Computed values

crystal & system & theory & remark & log10 of the pseudo-first-order Eyring rate constant per bond in s⁻¹ at 80 °C and 1 mol/L etchant \\
\hline
wet-etch step in which aqueous F⁻ breaks the Si-O bond of the SiO$_2$ cluster model Si(OH)$_2$F-OSi(OH)$_3$ & etchant at 1 mol/L, no additional explicit waters, associative path & LC-ωPBE-D3(BJ)/SMD//B3LYP-D4 & this method missed its lab check; the change with temperature is unreliable; with so few waters the barrier may be far off & 2.1 \\